Simulation summary

Formula, Symmetry, Case, Functional, DOS within ~0.2 eV of E_F [states/eV per atom]
AuIn2SnBi, P3m1, -, r²SCAN+SOC, 0.421
Sc6Se5S (010), C2/m, film thickness 5.7 Å, DFT-LDA, 0.647
HfTaB4, P6/mmm, "(11-20) surface, 6.2 Å film", r²SCAN+SOC, 0.270
Au3Sb2 (11-20), R-3m, film thickness 4.0 Å, r2SCAN meta-GGA, 0.408